When Ag2Au3Ga (space group C2/c) is calculated with DFT-r2SCAN, the silver electric field gradient (Vzz) is -1.70 ×10²¹ V/m², the asymmetry parameter of the electric field gradient at Ag is 0.92, the gallium electric field gradient (Vzz) is 3.97 ×10²¹ V/m², the asymmetry parameter of the electric field gradient at Ga is 0.26, the absolute value of eQV_zz/h at the gallium nucleus is 16.4 MHz and the Ga NQR frequency ν_NQR (highest line) is 8.29 MHz.

We ran DFT-r2SCAN on Au2GeBi (space group Pmmn) and found that its interband ε2 at 3 eV is 12 and its interband ε2 at 5 eV is 6.3.

When Al₃Zn₃Ta₂ (space group No. 47) is calculated with DFT-r2SCAN, the first-neighbor distance r(Ta–Al) is 2.75 Å, the first-neighbor distance r(Zn–Al) is 2.76 Å and the dNN(Zn–Zn) is 2.76 Å.

When PdPbH₂F₈ (space group No. 12) is calculated with r²SCAN+rVV10, the average Bader volume of Pb is 22.6 Å³, the average Bader volume of Pd is 10.4 Å³, the average Bader volume of H is 0.8 Å³ and the average Bader volume of F is 14.2 Å³.

When Sn₂AgCaSe₄ (space group No. 10) is calculated with r²SCAN+rVV10, the mean imaginary part of the interband dielectric function from 800 to 2500 nm is 7.7.

When Ag3Zn3Al2 (space group C2/m) is calculated with DFT-r2SCAN, the R(450 nm) is 73 %, the R(550 nm) is 71 %, the R(633 nm) is 69 % and the R(650 nm) is 69 %.

When ZnRhTi₂ (space group No. 123) is calculated with DFT-r2SCAN, the formation energy per atom is -0.5 eV per atom.

When MnCeLi₂Cl₈ (space group No. 10) is calculated with r²SCAN+U+rVV10, the me* (DOS) is 27 m0, the Nc at 300 K is 3.6e+21 per cm³, the separation between the lowest conduction band and the next one of the same spin is 0.08 eV, the ΔE from CBM to opposite-spin CBM is 0.05 eV, the hole effective mass is 6.8 m0 and the in-plane hole mass is 5.0 m0.